First-principles data

* hydroxylated α-Al2O3(0001) with 15.3 bridging OH/nm², reaction O-H* + O-Si(SiCl3)Cl2* → (O)2Si(SiCl3)Cl* + HCl (later ligand exchange; following O-H* + Si2Cl6 → O-Si(SiCl3)Cl2* + HCl; the grafted Si is bonded to one O and two OH of the surface; SiCl3 = trichlorosilyl), 1.37 nm² slab cell: r2SCAN+rVV10 (remark: not checked against measurements; other bonds change too) energy change of reaction, final state = separated products 0.95 eV